DFT results

| formula | case | method | remark | theoretical direct gap E$_{g}$,dir [eV] |
|---|---|---|---|---|
| GaAuZr | (110)-cut slab, ca. 13 Å thick | HSE12+SOC | doubtful: the gap is so narrow that the bands may be crossed or inverted | 0.291 |